{"compound": "La4YSe5", "space_group": "I4/m", "method": "r²SCAN+rVV10", "dip position in the reflection spectrum [nm]": 400, "reflectivity at the dip wavelength [%]": 8}
{"compound": "K₂InPuF₈", "space_group": "I4̄m2, #119", "method": "r2SCAN meta-GGA", "enthalpy of formation [eV atom⁻¹]": -3.3}
{"compound": "Ca₃AgGa₃Ge₂", "space_group": "P6̄2m, #189", "method": "r2SCAN meta-GGA", "compression modulus [GPa]": 60}
{"compound": "Bi4MnTe7", "space_group": "C2/m", "method": "r²SCAN+rVV10", "Mn-site Vzz [×10²¹ V/m²]": -4.30, "ηQ(Mn)": 0.05, "magnitude of e²qQ/h at the Mn site [MHz]": 34.3, "Mn NQR frequency ν_NQR (highest line) [MHz]": 10.3}
{"compound": "Sr₂Pt₄InSn₃", "space_group": "P4̄m2, #115", "method": "r2SCAN meta-GGA", "average net Bader charge per Sr atom [e]": 1.46, "average net Bader charge per Pt atom [e]": -1.26, "average net Bader charge per In atom [e]": 0.54, "average net Bader charge per Sn atom [e]": 0.53}
{"compound": "LiBaNdS₃", "space_group": "Pnma, #62", "method": "r²SCAN+rVV10 shifted to the HSE06 gap", "RI (long-wavelength limit)": 2.27, "clamped-ion dielectric permittivity ε(∞)": 5.15, "optical constant n at 589 nm": 2.39, "static electronic birefringence": 0.073, "birefringence value (Δn) at λ = 589 nm": 0.093, "photon energy hν at the 1 per micron onset of direct absorption [eV]": 3.15}
{"compound": "Nb₄InSiC₂", "space_group": "P6̄m2, #187", "method": "r2SCAN meta-GGA", "N(EF) [per eV per atom]": 0.39}
{"compound": "MnTaS₄", "space_group": "P2/m, #10", "method": "r²SCAN+rVV10", "elastic constant C11 [GPa]": 125, "elastic constant C12 [GPa]": 20.7, "elastic constant C13 [GPa]": 10.3, "elastic constant C22 [GPa]": 124, "elastic constant C23 [GPa]": 10.2, "elastic constant C33 [GPa]": 40.7}